Computed values

gallium monoarsenide (F$\bar{4}$3m), As knock-on, struck atom bonded to 4 Ga, 15.7 eV transferred, single event, 144 atoms per cell, 0 K, initial momentum along [0.17 -1 0.01], 48° off the direction to a bonded atom, Ga lying 4.4 Å downrange at a lateral offset of 1.6 Å; PBEsol on r2SCAN geometries (remark: not checked against measurements); stored defect energy after relaxation: 6.49 eV
low-density amorphous structure of InGaZnO$_{4}$ at 4.75 grams per cubic centimetre, 9 O atoms (those within 4 Å of the defect) at an O vacancy (charge 0; the missing O was bonded to 1 In and 2 Zn; nearest metals In at 2.0 Å, Zn at 2.2 Å, Zn at 2.6 Å, Ga at 3.1 Å and Ga at 3.3 Å); r2SCAN meta-GGA (remark: not checked against measurements; a learned potential made the glass; includes a lasting rearrangement of the glass); mean initial-state ΔE$_{B}$(O 1s) relative to the same atoms with no defect: 0.03 eV
gaseous IrCp(C2H4)2, name: (cyclopentadienyl)bis(ethylene)iridium; PBE0-D3(BJ)//ωB97X-D3(BJ) (remark: not checked against measurements; the ion is at best metastable); electron affinity (adiabatic): -0.52 eV; vertical electron detachment energy of the anion: 0.47 eV
YAl$_{3}$N$_{4}$ (Cm), boron at the yttrium position, ordered phase of the alloy; r2SCAN meta-GGA; B–N nearest-neighbour bond length for charge +2: 1.59 angstrom; off-centre displacement of the B atom at charge +2: 0.35 angstrom
(101)-oriented alpha-cristobalite SiO$_{2}$ with 4.9 Q3 Si-OH surface sites per nm², band of the bend of OH bonded to Si (3 modes per cell) at the reacting site before the step O-HfCl3* + N2H4 → O-HfCl2(NHNH2)* + HCl (earlier: HfCl4 binds at O-H and loses Cl as HCl), computational cell 1.6 nm² in area; DFT (PBEsol) (remark: not checked against measurements; rough, from few k-points); total in-plane IR intensity per cell (both components added): 370 km/mol
C-decorated asymmetric Σ75 (3 $\bar{4}$ 0)/(2 $\bar{1}$1 10) GB (52.2°) in fcc Rh, lowest-energy structure located, 3.69 solutes per nm²; r2SCAN meta-GGA; minimum C–Rh separation: 1.95 angstrom; average atoms-in-molecules (AIM) charge of the C solutes: -0.53 e; average Voronoi volume per C solute atom: 9.8 Å^3
Pca2_1 Hf$_{0.5}$Zr$_{0.5}$O$_{2}$ (100) slab in vacuum (6 cation layers), bare slab strained biaxially to +3%, with c as the polar axis and Hf planes alternating with Zr planes; HSE06 on r2SCAN+rVV10 geometries (remark: not checked against measurements); E$_{rel}$ of the parent bulk at equal strain (ref. unstrained bulk m-phase, P21/c): 153.5 meV per cation
2H-MoS2 (P63/mmc), Ge on Mo's site; HSE06 hybrid DFT; max. stable charge state q: 0.00 e; lowest charge state that is stable: -2 e
dissociative electron attachment to gas-phase VOBr$_{3}$ yielding O⁻ and VBr$_{3}$; B2GP-PLYP-D3(BJ)//ωB97X-D3(BJ) (remark: not checked against measurements; the double hybrid and the other functionals disagree; an electronic state is unsure); 0 K thermochemical limit for the reaction: 5.44 eV
CHCHC* → CHC* + CH* on Si-terminated tetragonal MoSi$_{2}$(112); harmonic transition-state theory on r2SCAN+rVV10//rev-vdW-DF2 (remark: the same calculation in rev-vdW-DF2 missed its lab check on barriers; the surface itself rearranges; a much lower path may exist); log10(k$_{rev}$/s⁻¹) at 300 °C, per site at unit coverages: -8.8
amorphous oxide with a metal composition of In:Ga:Zn = 2:2:1, O atom (bonded to 1 Ga and 2 Zn at 1.84 to 1.92 Å), no defects, quench #8; r2SCAN meta-GGA (remark: such values missed their lab check; a learned potential made the glass); C_Q(¹⁷O): 4.67 MHz; quadrupolar asymmetry parameter η$_{Q}$: 0.62
a-Si$_{3}$N$_{4}$ surface bearing 4.3 NH$_{2}$ groups and 4.3 NH groups per nm², reaction N-H* + Ru(tmm)(CO)3 → N-Ru(CO)3(tmm·H)* (Ru(tmm)(CO)3 = tricarbonyl(trimethylenemethane)ruthenium) at a full inhibitor layer of butanoic acid (bound by nPrCOOH + NH2* → C4H7O2* + NH3; 4.3 per nm²), 1.16 nm² of surface per supercell; optB88-vdW//r2SCAN+rVV10 (remark: not checked against measurements; its edge-sharing tetrahedra may be unusually reactive; one patch of a glass that a learned potential made; the slab has a lower form); reaction energy to the adsorbed products, relative to the separated reactants: 1.57 eV
reaction Co(cyclo[C(CHCH3)CHCHCHCH])(EtCp)* → Co(EtCp)* + cyclo[C(CHCH3)CHCHCHCH]* on Al/Co-terminated CoAl(110); harmonic transition-state theory on rev-vdW-DF2 (remark: this method missed its lab check on barriers; no saddle, as the path falls straight to the products); log10 of the forward rate constant in s⁻¹ at 200 °C: 12.3; log10 of the forward rate constant in s⁻¹ at 300 °C: 12.5; log10 of the forward rate constant in s⁻¹ at 400 °C: 12.7; log10(k$_{rev}$/s⁻¹) at 300 °C, per site at unit coverages: 2.8
zinc-blende indium monophosphide (F$\bar{4}$3m), silicon in an interstitial position, +2 charge state, 1 × 10²⁰ defects per cm³, at 300 K within the relaxation time approximation, excluding scattering by free carriers; HSE06 (partly with r2SCAN force constants) + T-matrix and Boltzmann transport (remark: the same calculation in r2SCAN missed its lab check on dopants that give free carriers; the defect's scattering is probably a little low); upper cutoff frequency for 50% of the cumulative phonon thermal conductivity: 1.2 THz; phonon mean free path (MFP) at which cumulative κ reaches 50% of the total: 790 nm
Pt_Ru in Ru(0001) (site depth 2.1 Å); rev-vdW-DF2; height of the platinum atom over the uppermost atoms of the pristine surface: -2.07 angstrom; Pt offset from the lattice site: 0.01 angstrom; nearest-neighbor Pt–Ru distance: 2.64 angstrom; Bader charge on Pt: -0.44 e; maximum atomic displacement d$_{max}$ in the host: 0.05 angstrom
clean (110) surface of tungsten, reaction Mo(NtBu)2(NMe2)2 → Mo(NtBu)2(NMe2)* + NMe2* (Mo(NtBu)2(NMe2)2 = bis(tert-butylimido)bis(dimethylamido)molybdenum) at a full inhibitor layer of (dimethylamino)trimethylsilane (bound by SiMe3(NMe2) → SiC5H14N* + ½ H2; 2.0 per nm²), 1.48 nm² of surface per supercell; optB88-vdW//r2SCAN+rVV10 (remark: not checked against measurements; a product has no bond to the surface, and might desorb; the inhibitors move aside, over an unknown barrier); reaction energy to the adsorbed products, relative to the separated reactants: -0.01 eV
Si–H oxidation reaction between Si(OH)F$_{2}$-H and CH3C(O)OOH in water, with 3 extra water molecules treated explicitly, 1 mol L⁻¹ etchant, oxidation via a multistep mechanism; LC-ωPBE-D3(BJ)/SMD//B3LYP-D4 (remark: this method missed its lab check; in ωB97M-V/SMD it lies below a neighboring minimum, so is no barrier from that side); ΔG‡(TS2, H transfer) measured from the separated reactants at 25 °C: 33.0 kJ/mol
clean (110) surface of molybdenum, reaction MoO2Cl2 → MoO2Cl* + Cl* at a full inhibitor layer of pivalic acid (bound by tBuCOOH → C5H9O* + O* + ½ H2; 2.6 per nm²), A = 1.54 nm², P = 10 Pa; transition-state theory on r2SCAN+rVV10 (remark: not checked against measurements; from a constrained structure, not a true saddle; the product can fall back, so it assumes a further step that takes 1 s; the top may be a constrained point on the way into the layer; with estimated vibrations); log10 of the net rate per site in s⁻¹ at 250 °C, ignoring competing reactions: -1.5; log10 of the net rate per site in s⁻¹ at 400 °C, ignoring competing reactions: -4.3; log10 of the net rate per site in s⁻¹ at 550 °C, ignoring competing reactions: -6.1
2H-WS2 (P63/mmc) with V on 2% of the W sites (3.7×10²⁰ cm⁻³), bulk layered crystal, periodic array of neutral dopants, at the undoped r2SCAN+rVV10 lattice; r2SCAN+rVV10 (remark: not checked against measurements); mean normal strain (ε$_{xx}$ + ε$_{yy}$ + ε$_{zz}$)/3 on freeing the cell: -0.123 %; stress-free strain along c: -0.484 %; linear strain transverse to c on releasing the cell constraint: 0.058 %; doping-induced linear strain coefficient β (ε = βN): -3.34 Å^3; computed strain-only band gap change ΔE$_{g}$ on doping: -0.026 eV
amorphous In-Ga oxide (In:Ga = 1:5), Ga atom (neighbours O at 1.78, 1.81 and 1.81 Å; H at 1.88 Å; nearest metal In at 3.06 Å; 1.88 Å from the defect) at an O vacancy holding two H (charge +1; as H2; the missing O was bonded to 1 In and 2 Ga; nearest metals Ga at 1.9 Å, Ga at 2.2 Å, In at 2.4 Å, Ga at 3.3 Å and Ga at 3.6 Å); HSE06 on r2SCAN geometries (remark: not checked against measurements; a learned potential made the glass; this method's Ga and In couplings were 30 to 70% too small in two measured radicals; the isotropic part lacks core polarization; this form is never the stable one in HSE06); isotropic hyperfine coupling a$_{iso}$ of gallium-69: 205 MHz; smallest-magnitude principal component of the ⁶⁹Ga HFC tensor: 179 MHz; gallium-69 principal hyperfine parameter A of intermediate magnitude: 185 MHz; principal ⁶⁹Ga hyperfine coupling constant of largest magnitude: 250 MHz
aqueous cleavage of the Hf-O bond of Hf(OH)3-OAl(OH)2(H2O) (a cluster model of doped or mixed HfO2) by water, hydrolyzed in pure water, 3 more waters included explicitly; LC-ωPBE-D3(BJ)/SMD//B3LYP-D4 (remark: this method missed its lab check; the metal has fewer neighbors than in many solids, so may react far more easily than its film; the metal may hold too few waters; ωB97M-V's barriers on metals are below measured ones; forms with a further bridge, which can be much lower, were left out); maximum Gibbs energy rise from the reactants or any minimum to a later transition state at 25 °C: 62.0 kJ/mol; log10 k (Eyring, per bond, k in s⁻¹, 25 °C, pure water): 1.9
B–O bond scission by F⁻(aq) in the B(OH)$_{2}$–OSi(OH)$_{3}$ cluster model of borosilicate glass, 3 extra explicit H2O, [etchant] = 1 M, associative pathway; ωB97M-V/SMD//B3LYP-D4 (remark: this method missed its lab check); G$_{rel}$ of the reactant complex (RC) at 25 °C, with the infinitely separated reactants set to zero: 9.4 kJ/mol; ΔG‡(TS1) vs. separated reactants (B–F formation, 25 °C): 29.6 kJ/mol; ΔG(INT) vs. separated reactants (adduct, 25 °C): -0.3 kJ/mol; G(TS2) − G(separated reactants) for the B–O bond-breaking step at 25 °C: 63.3 kJ/mol; relative Gibbs energy of the post-reaction complex (25 °C, separated reactants as zero): 9.0 kJ/mol
rhombohedral lanthanum aluminium oxide (R$\bar{3}$c), silicon at the aluminum position neighboring strontium at the lanthanum position, charge 0, C1 symmetry, atom: the defect's Si, with 6 O as neighbours; r2SCAN meta-GGA; on-site IFC along the stiffest principal axis (rest of the lattice fixed): 24.7 eV/Å²; intermediate principal value of the onsite force-constant tensor Φ$_{ii}$ (all other atoms clamped): 24.2 eV/Å²; self-force constant along the softest principal axis with the rest of the lattice frozen: 23.5 eV/Å²
carborundum (P6$_{3}$mc), titanium on the silicon sublattice at the Si core of a basal 90° Shockley partial, 4H polytype, Burgers vector 1/3⟨1-100⟩, line along ⟨11-20⟩, glide plane (0001), core structure: glide set, with the single-period reconstruction, one defect per 12.3 Å of line; r2SCAN meta-GGA; d$_{NN}$(Ti) at the dislocation core, q = 0: 2.02 angstrom; Löwdin Q(Ti), core site, charge state 0: 1.20 e; distance r from the core center, most stable site, charge state 0: 2.4 angstrom; excess Voronoi cell volume in the defect-free core at its preferred segregation site (charge state 0): 6.2 %
hydrogen-terminated Si(001)-2×1 surface with one gallium atom on the nearest equivalent top-layer site that is not bonded to the reacting site, reaction H* + H* → H2(g) (recombinative desorption) at neighbouring atoms of two dimers in one row (Si-H and Si-H), H-free Ga, 2.36 nm² cell; transition-state theory on RPBE//r2SCAN+rVV10 (remark: r2SCAN+rVV10 missed its lab check on barriers); log10 of the rate constant in s⁻¹ at 400 °C: -1.3; log10 of the rate constant in s⁻¹ at 600 °C: 2.3; log10 of the rate constant in s⁻¹ at 800 °C: 4.5; log10 of the rate constant in s⁻¹ at 1000 °C: 6.1
the gas-phase ion-pair formation e⁻ + nPrCOOH → CH3CH2CH2CO2⁺ (as loosely held pieces) + H⁻ + e⁻, parent molecule: butyric acid; CCSD(T)//ωB97X-D3(BJ) (remark: not checked against measurements); 0 K thermochemical limit for the reaction: 10.29 eV
a (001) superlattice of perovskite SrTiO3 and BaTiO3, 2 and 2 cation planes in turn, stress-free, space group Cm, pseudocubic axes a ≤ b, single domain at 0 K and fixed strain; r2SCAN+rVV10 with PBEsol's Born charges and ε∞ (remark: this method missed its lab check; functionals disagree over twofold along one direction; the cell is polar, so this may be a frozen ferroelectric's response; omits the quantum motion that keeps real SrTiO3 non-polar); average static dielectric constant: 104; out-of-plane static dielectric constant: 72.7; static dielectric constant ε$_{0}$ in the a direction: 120; static relative permittivity along the b axis: 120; static dielectric tensor component ε$_{cc}$: 72.6
step in which surface-bound Al(CH$_{3}$CH(CH$_{2}$)CH$_{3}$)2 and ScCl$_{3}$ react to leave Al(CH$_{3}$CH(CH$_{2}$)CH$_{3}$)2Cl and ScCl$_{2}$ bound to the (111) face of Al$_{3}$Sc terminated by aluminum and scandium; optB88-vdW//rev-vdW-DF2 (remark: this method puts whole depositions too far uphill); Δ$_{r}$E for separately adsorbed species: 0.74 eV
Zr(NEtMe)4 adsorbed on bare Pt(111), coverage 0.60 per nm², intact; r2SCAN+rVV10 (remark: this method missed its lab check); energy of adsorption, negative when adsorption is favorable: -4.35 eV
columbium (Im$\bar{3}$m), substitutional ruthenium dopant; r2SCAN meta-GGA; Bader charge on Ru: -1.48 e; Ru magnetic moment: 0.0 μ_B; V$_{rel}$: -5.4 Å^3; d$_{min}$(Ru-Nb): 2.80 angstrom
gaseous TiMeF2⁻, triplet, anion of: difluoro(methyl)titanium; PBE0-D3(BJ)//ωB97X-D3(BJ) (remark: the singlet is spin-contaminated, so the true gap may differ much; a ground state's spin is unsure); singlet–triplet splitting ΔE$_{ST}$ (singlet minus triplet, no ZPE): 0.14 eV
Pca2_1 ZrO$_{2}$ (001) slab in vacuum (6 cation layers), polar axis ∥ c, biaxial strain ε = -3%, 1 × (OH⁻ on the +P face, H⁺ on the −P face) added per 25 Å² surface cell; r2SCAN+rVV10 (remark: not checked against measurements); bulk in-plane stress parallel to the 4.91 Å cell axis at the film's strain (negative if compressive): -14.49 GPa; in-plane stress perpendicular to the 4.91 Å cell edge in the bulk crystal at the same strain (tensile positive): -15.93 GPa; absolute in-plane shear stress of the equally strained bulk along the 4.91 Å lattice vector: 0.03 GPa; surface stress component parallel to the 4.91 Å lattice vector (positive = tensile): 3.32 N/m; surface stress σ$_{s}$ perpendicular to the 4.91 Å cell vector (negative if compressive): 0.55 N/m; shear surface stress abs(f$_{12}$) (axis 1 along the 4.91 Å lattice vector): 2.47 N/m